Compound  Space group  System  Theory  Remark  Result
hydroxylated α-cristobalite SiO2(101) (single silanols, 4.9 OH/nm²)  -  band of the Si-O stretch of OH bonded to Si (the lower in wavenumber of 2 such; one mode per cell) at the reacting site after the step O-H* + Hf(MeCp)2Me(OMe) → O-Hf(MeCp)2(OMe)* + CH4, 1.6 nm² supercell  GGA-PBEsol  another conformer than in r2SCAN+rVV10; the product may have lower forms  mean length of the bonds involved in the stretch 1.632 Å
AlOs  #221  self-supporting film (orientation (110), thickness 1.48 nm), 7-layer slab at 300 K, current in the [001] direction  RPBE on rescaled r2SCAN geometries  not checked against measurements  Sharvin conductance per width G_Sh/W at a Fermi-level offset of -0.2 eV 22.4 G₀/nm; Sharvin conductance per width G_Sh/W at a Fermi-level offset of -0.1 eV 22.2 G₀/nm; Sharvin conductance per width G_Sh/W at a Fermi-level offset of +0.1 eV 20.8 G₀/nm; Sharvin conductance per width G_Sh/W at a Fermi-level offset of +0.2 eV 19.0 G₀/nm
interfacial As dangling bond (two Ga and one As back-bond) in Al2O3 on As-terminated GaAs(001)  -  1.6 Å into the GaAs from interface 2, the lower As-terminated (001) face of GaAs against Al2O3, total charge 0, reaction: As-H + H2O → As-OH + H2  r2SCAN+rVV10  one path at one site in one model; an end point may not be fully relaxed; the path dips below its start; not checked against measurements  reaction energy 0.44 eV
sinoite (N2OSi2)  -  substitutional nickel impurity at the silicon site (Ni_Si), charge -1, spin 3/2, about C1 symmetry, nucleus: N with 2 Si at 1.68 Å and 1 Ni at 1.88 Å, 1.88 Å from the atom with the most spin, mean of 2 alike  HSE  -  smallest-magnitude principal value of the ¹⁴N hyperfine tensor 9.48 MHz; intermediate-magnitude principal value of the ¹⁴N hyperfine tensor 12.2 MHz; largest-magnitude principal value of the ¹⁴N hyperfine tensor 17.0 MHz; core spin-polarisation contribution to the ¹⁴N Fermi contact term -3.00 MHz
α-Al2O3  -  chlorine–chlorine complex (Cl_O–Cl_O), charge +1, spin 1/2, about C1 symmetry, nucleus: O with 4 Al at 1.87 to 1.97 Å, 2.61 Å from the atom with the most spin  DD-PBE0 on HSE06 geometries  this charge is never the stable one  a_iso(¹⁷O) -122 MHz; ¹⁷O anisotropic HFCC A_aniso (A∥ = A_iso + 2A_aniso) -12.2 MHz; ¹⁷O quadrupole coupling constant 2.23 MHz; Voronoi spin population of the atom 0.097 electrons
gas-phase dissociative ionization e⁻ + CrCpF → CrF⁺ + Cp + 2 e⁻  -  -  PBE0-D3(BJ)//ωB97X-D3(BJ)  not checked against measurements  reaction threshold energy from thermochemistry at 0 K 11.24 eV
β-Si3N4(10-10) with a mixed termination of 4.5 NH2 nm⁻² and 4.5 NH nm⁻²  -  etch step (*N)3SiF + HF(g) + NH3(g) → (*N)2SiF2 + *NH + NH3(g) (HF breaking the Si-N back bond, with NH3 as the proton's relay), 1.32 nm² supercell  r2SCAN+rVV10  -  dipole moment change Δμ_z per cell (z pointing out of the surface, after minus before the step, any volatile product removed) 0.01 e Å
clean (001) surface of Si0.75Ge0.25, 2×1-reconstructed  -  band of the rock of PH2 bonded to Si (one mode per cell) at the reacting site after the step PH3(g) → PH2* + H* (at the two atoms of one dimer (bare Si and bare Si)), 2.4 nm² supercell  rev-vdW-DF2  not checked against measurements; the product may have lower forms  integrated IR absorption intensity per cell, polarised along the surface normal 2.1 km/mol
GaN  -  vacancy–sulfur complex (Vac_N–S_N), most stable configuration of each charge state  HSE  the pair may not be bound; not checked against measurements  formation energy change ΔE_form at the VBM for defect charge +2 and a -1.5% hydrostatic change in cell volume 230 meV; formation energy change ΔE_form at the VBM for defect charge +2 and a +1.5% hydrostatic change in cell volume -236 meV; change in defect formation energy at -2% biaxial strain in the (001) plane for charge state +2, with the Fermi level at the VBM 503 meV; change in defect formation energy at +2% biaxial strain in the (001) plane for charge state +2, with the Fermi level at the VBM -293 meV; E_form(ε = -1%) − E_form(ε = 0), uniaxial σ ∥ [100], q = +2, E_F = E_V, lowest-energy orientation 142 meV; E_form(ε = +1%) − E_form(ε = 0), uniaxial σ ∥ [100], q = +2, E_F = E_V, lowest-energy orientation -46 meV
otherwise clean InN(11-20) surface  -  reaction NH3(g) + H* → NH2* + H2(g) (exchange with a surface group; the molecule's H atom bonds to the surface group's H atom, and the rest of the molecule stays on the surface) at a surface In atom, surface cell area 1.40 nm²  r2SCAN+rVV10  not checked against measurements; a higher saddle may lie on the way; a lower path may exist; the barrier may be largely the molecule's release from another site; the saddle covers only a later part of the step; the saddle covers only part of the step  barrier for the back reaction of the adsorbed products 0.08 eV
amorphous In-Zn oxide (In:Zn = 1:2)  -  O atom (bonded to 2 In and 2 Zn; to 1 In and 3 Zn without the defect; 2.48 Å from the defect) at an O vacancy (charge 0; the missing O was bonded to 1 In and 3 Zn; nearest metals Zn at 1.7 Å, Zn at 1.8 Å, In at 2.2 Å, Zn at 2.7 Å and In at 3.0 Å)  LAK on r2SCAN geometries  such values missed their lab check; a learned potential made the glass; it may ionize in a larger cell; includes a lasting rearrangement of the glass  ¹⁷O C_Q -0.98 MHz
interstitial Li near the a-HfO2/a-In3GaZn2O8 interface  -  0.3 Å into the amorphous In3GaZn2O8 from interface 2, bonded to 4 O + 1 Zn at charge +1, Fermi level at the VBM of amorphous In3GaZn2O8, against bcc Li  HSE  one site in one model; a hybrid's energy for a metal is a doubtful reference; not checked against measurements  E_form(q = +1) -4.26 eV
ordered Hf0.5Zr0.5O2  #7  tantalum–carbon complex (Ta_Hf–C_O), polar orthorhombic phase, Hf and Zr in alternate (001) planes, charge 0, spin 1/2, on the O site with 2 Hf and 1 Zr at a mean 2.11 Å, about C1 symmetry, nucleus: Ta with 1 C at 1.97 Å and 6 O at 2.04 to 2.26 Å, part of the defect, 1.97 Å from the atom with the most spin  r2SCAN on HSE06 geometries  transition-metal guests' couplings missed their lab check; this charge is never the stable one; the orbital term is left out, and may be large; the isotropic part lacks core polarization; in a test radical the isotropic part was over 25% off the all-electron value  tantalum-181 axial hyperfine constant (A∥ − a)/2 -9.42 MHz
amorphous SiO2 layer between (001)-oriented TiN electrodes with an additional 1.7 oxygen atoms per square nanometre  -  Ti atom (bonded to 5 N at 2.01 to 2.16 Å and 1 F at 2.21 Å; bonded to the added F; in the electrode's outer plane) at F on O's site (2.0 Å into the amorphous SiO2 from the electrode's outer plane) in a stack  PBEsol ΔSCF on r2SCAN geometries  atoms' shifts narrowly missed their lab check; one small model of the interface  Ti 2p3/2 XPS peak position in binding energy (E_F = 0, calibrated to one measured peak) 455.77 eV; Ti 2p core-level shift (CLS) referenced to the mean binding energy within the electrode in the absence of the defect 0.22 eV; Ti 2p binding energy shift due to initial-state effects, relative to the line averaged over the electrode interior before the defect is introduced 0.29 eV; final-state contribution to the Ti 2p core-level shift relative to the mean line inside the electrode without the defect -0.07 eV
SeMoS/SMoSe bilayer of Janus MoSSe in the AbA BcB configuration  -  layers pressed together at 8 GPa, registry given from bottom to top, anions as capital letters  rev-vdW-DF2  not checked against measurements  potential step (top vacuum minus bottom vacuum) -158.1 mV; ω_shear (rigid layers) 37.2 1/cm; interlayer breathing mode frequency in the rigid-layer approximation 66.3 1/cm; splitting between the two highest valence bands at K 171 meV; V_top − V_bottom (mean electrostatic potential at each layer's atoms) -154.4 mV
amorphous Ga-Zn oxide (Ga:Zn = 1:2)  -  Ga atom (bonded to 4 O; 2.67 Å from the defect) at interstitial H (charge -1; as a hydroxyl; nearest metals Zn at 2.2 Å, Zn at 2.4 Å, Zn at 2.5 Å, Zn at 2.6 Å and Zn at 2.7 Å)  r²SCAN  such values missed their lab check; a learned potential made the glass; metals trap two of the electrons, and in HSE06 such forms are almost never as stable as charge +1; includes a lasting rearrangement of the glass  ⁷¹Ga quadrupole coupling constant (C_Q) 16.2 MHz; electric-field-gradient (EFG) asymmetry η 0.57